{"formula": "Al1 Mg2", "sg": "Cmcm, No. 63", "xc": "r2SCAN", "CIE L*": 94, "a* value": 0.00, "color parameter b*": -1, "C*_ab": 1}
{"formula": "Rh1 Ru1 Ti1 Zn1", "sg": "F-43m, No. 216", "xc": "r2SCAN", "CIE L*": 76, "a* value": 3, "color parameter b*": -7, "C*_ab": 7}